DFT results

crystal  space group  method  compression modulus [GPa]
Nb4VO5  P4mm  r2SCAN+U  227